Computed values

Hf<sub>3</sub>TaN<sub>2</sub> (Cmcm, orthorhombic), (010) facet / DFT (r2SCAN) / surface energy per unit area 2.5 J m⁻²